First-principles data

We ran LAK ΔSCF on r2SCAN geometries on the O atom (of those within 4 Å) whose 1s level changes most at an O vacancy (charge +2) in a-InGaZnO$_4$ obtained at a quenching rate of 270 K ps⁻¹ (remark: not checked against measurements; a learned potential made the glass; some sites aren't minima in HSE06; some sites include a lasting rearrangement of the glass) and found that its 1-standard-deviation spread of the O 1s XPS chemical shift over 34 sites is 0.58 eV.